Computed values

We ran r²SCAN with half a core hole on an O atom (neighbours Ga at 1.79 Å (which has 4 O), Zn at 1.95 Å (5 O), Zn at 1.96 Å (4 O)) in amorphous InGaZnO4 (cooled at 270 K/ps) (defect-free, quenched sample 7, 1 eV broadening, energy scale calibrated to ZnO's measured peak) (remark: not checked against measurements; a learned potential made the glass) and found that its O K-edge peak absorption cross section (single peak) is 1.27 Mb.